DFT results

compound; space group; case; theory; remark; result; lab value
CoNiSi; Pnma; Mg substituting for Co, 1 in 8; mTASK; -; density of states within about 0.4 eV of the Fermi level 0.580 states/eV per atom; -
MoIr4Cu3Al4(100); #5; 12.2 Å film; vdW-DF3-opt1; -; work function 4.9 eV; -
K2PtH4; P42/mnm; (100) surface, 13.9 Å film; MS2; -; ionization potential 4.7 eV; -
In4NAs2Sb; #160; neutral In antisite on the As site (site 1 of 2), 32-atom cell, from the pure elements; r2SCAN; -; formation energy 2.0 eV; -
ZrZn3; P63/mmc; (0001) surface, 8.6 Å film; MS-B86bl; doubtful: it includes the strain energy of another functional's geometry; surface energy 1.5 J/m²; -
ZnSn2; #140; Ga-for-Zn substitution, 1 in 8; optPBE-vdW; -; density of states within about 0.4 eV of the Fermi level 0.459 states/eV per atom; -
scheelite-type BaMoO4; I41/a; Pd substituting for Mo, 1 in 4; DSH; -; "theoretical widest gap near the Fermi level 4.633 eV; theoretical gap between filled and empty levels 4.633 eV"; undoped BaMoO4 (scheelite, I41/a): optical gap 4.3 eV (powder, solid-state synthesis at 900 C, crystallite size 154 nm, UV-Vis absorption)
Au3Sn2Bi2; #12; -; PBEsol; -; "density of states within about 0.4 eV of the Fermi level 0.400 states/eV per atom; shear modulus (Hill average) 17.48 GPa; Young's modulus (Hill average) 48.40 GPa; Poisson's ratio (Hill average) 0.385"; -
Ta3NbCo2Si4; #5; -; PET-OMat-S (machine-learned potential); -; volume 14 Å³ per atom; -
TaNb2Cd2; #139; -; LAK; -; density of states within about 0.4 eV of the Fermi level 0.585 states/eV per atom; -
ZrNi4P2; P42/mnm; W substituting for Zr, 1 in 4; PET-MAD-S 1.6 (machine-learned potential); -; substitution energy 3.3 eV; -
Ta5W4Al(110); #123; 9.2 Å film; r2SCAN+SOC; doubtful: it includes the strain energy of another functional's geometry; surface energy 2.8 J/m²; -
Al8PAs5Sb2; #6; neutral Al monovacancy (site 7 of 8), 64-atom cell; PBEsol+SOC; doubtful: the moment doesn't fit the electron count, so bands are partly filled on this k-mesh; "net spin moment of the cell 0.683 μB; largest spin moment on one atom 0.131 μB; largest orbital moment on one atom, in size 0.003 μB"; -
Cd2ZnHg5S2Te6; Cm; -; PBEsol; -; volume 31 Å³ per atom; -
Mg2La3Ag(110); #123; 11.0 Å film; SG4; -; density of states within about 0.2 eV of the Fermi level 1.139 states/eV per atom; -
LiMnAs; #129; neutral Mn antisite on the Li site, 24-atom cell; PBEsol; -; "mean outward shift of the defect site's first shell of neighbours -0.037 Å; largest shift of a host atom 0.074 Å"; -
HgMnF6; #148; neutral Hg monovacancy, 32-atom cell; PBEsol+DMFT; -; "largest lasting moment of a d shell in the paramagnet 2.943 μB; largest instantaneous moment of a d shell 3.106 μB"; -
Ir2Cu3; R-3m; -; LDA; -; density of states within about 0.2 eV of the Fermi level 0.642 states/eV per atom; -
Ca2In2Bi3; C2/m; (100) surface, 8.1 Å film; EV93; -; work function 3.3 eV; -
Pt4S2Se3Te3; #6; neutral Pt monovacancy (site 2 of 4), 24-atom cell, from the pure elements; LDA; doubtful: it includes the strain energy of another functional's geometry; formation energy 2.1 eV; -
Hf3S3Se2Te; #156; -; optB86b-vdW; doubtful; density of states within about 0.4 eV of the Fermi level 0.181 states/eV per atom; -
MgLaCuZn; #216; -; PET-MAD-S 1.6 (machine-learned potential); -; "longitudinal speed of sound in a polycrystal 3.572 km/s; transverse speed of sound in a polycrystal 1.597 km/s; elastic Debye temperature 194.3 K"; -
Mg3VO4; #13; -; PBEsol0; -; "theoretical widest gap near the Fermi level 3.984 eV; theoretical gap between filled and empty levels 3.984 eV; largest spin moment on one atom 2.331 μB"; -
SrGaNbO5; #15; -; PBEsol; -; theoretical band gap 3.1 eV; -